Calculated properties

## half-Heusler FeTiTe, compare: mixture
RPBE against the same mixture results
ΔE_RPBE vs. competing-phase mixture: 37 meV atom⁻¹

## LaCO (#12), compare: mixture
RPBE against the same mixture results
ΔE_RPBE vs. competing-phase mixture: 20 meV atom⁻¹

## Lu₄Pd₃ (#139), compare: mixture
RPBE against the same mixture results
ΔE_RPBE vs. competing-phase mixture: 36 meV atom⁻¹

## ZrFeAs (#189), compare: mixture
RPBE against the same mixture results
ΔE_RPBE vs. competing-phase mixture: 31 meV atom⁻¹

## LiMgPtSb (#216), compare: mixture
RPBE against the same mixture results
ΔE_RPBE vs. competing-phase mixture: 111 meV atom⁻¹

## Ti₇N₈ (#225), compare: mixture
RPBE against the same mixture results
ΔE_RPBE vs. competing-phase mixture: 16 meV atom⁻¹

## LaCo₄B₄ (#86), compare: mixture
RPBE against the same mixture results
ΔE_RPBE vs. competing-phase mixture: -65 meV atom⁻¹

## BeUO₄ (#63), compare: mixture
RPBE against the same mixture results
ΔE_RPBE vs. competing-phase mixture: 27 meV atom⁻¹